Computed values

DD-r2SCANH predicts that the Se_i⁰ defect in WMo3SSe7 (P3m1) (36-atom supercell) has a theoretical width of the largest electronic gap close to E_F of 0.679 eV and a theoretical gap between the highest occupied and lowest unoccupied levels of 0.679 eV.
mTASK predicts that the Sn_Ge defect in CdIn2GeAs4 (I-42m) (1/4 substitution) has a theoretical width of the largest electronic gap close to E_F of 0.513 eV and a theoretical gap between the highest occupied and lowest unoccupied levels of 0.513 eV.
TPSS predicts that the P_Te defect (next to 1 Cd and 3 Zn) in Cd3HgZn2Te6 (Pm) (1/12 substitution) has a theoretical width of the largest electronic gap close to E_F of 0.674 eV and a theoretical gap between the highest occupied and lowest unoccupied levels of 0.000 eV.
DFT-HSE06 gives the Va_Se⁰ defect (next to 1 Mo and 2 Nb) in a sheet of NbMo2Se6 (27-atom supercell) a theoretical width of the largest electronic gap close to E_F of 0.829 eV, a theoretical gap between the highest occupied and lowest unoccupied levels of 0.261 eV, a net μ_spin per cell of 1 μ_B and a largest local magnetic moment (spin contribution) of 0.371 μ_B.
r2SCAN+rVV10 predicts that the Va_Br⁰ defect (site 2 of 2) in Sc7NiBr12 (R-3) (40-atom supercell) has a theoretical width of the largest electronic gap close to E_F of 0.262 eV and a theoretical gap between the highest occupied and lowest unoccupied levels of 0.262 eV.
GFN1-xTB (tight binding) gives B8N3P4As (Pmm2) a theoretical width of the largest electronic gap close to E_F of 2.275 eV and a theoretical gap between the highest occupied and lowest unoccupied levels of 2.275 eV.
HISS predicts that the Va_Se⁰ defect (site 3 of 5) in a sheet of ordered PtS0.75Se1.25 (36-atom supercell) has a theoretical width of the largest electronic gap close to E_F of 0.961 eV and a theoretical gap between the highest occupied and lowest unoccupied levels of 0.961 eV.
DFT-HSE06 predicts that LiBiZr2O6 (R3) has a theoretical width of the largest electronic gap close to E_F of 4.341 eV and a theoretical gap between the highest occupied and lowest unoccupied levels of 4.341 eV.
DFT-HSE06 gives the P_As defect in BaGe2As2 (P4_2mc) (P doping level: 6.25%) a theoretical width of the largest electronic gap close to E_F of 0.724 eV and a theoretical gap between the highest occupied and lowest unoccupied levels of 0.724 eV.
PBE0 predicts that the Ge_Sn⁰ defect (site 1 of 6) in Sn3Ge4 (Cm) (42-atom supercell) has a theoretical width of the largest electronic gap close to E_F of 0.415 eV and a theoretical gap between the highest occupied and lowest unoccupied levels of 0.415 eV.
sX-LDA gives the Rh_Nb defect in KNbO3 (Pm) (1/6 substitution) (remark: doubtful) a theoretical width of the largest electronic gap close to E_F of 1.542 eV.
optB88-vdW predicts that LaSc3O6 (R3) has a theoretical width of the largest electronic gap close to E_F of 4.325 eV and a theoretical gap between the highest occupied and lowest unoccupied levels of 4.325 eV.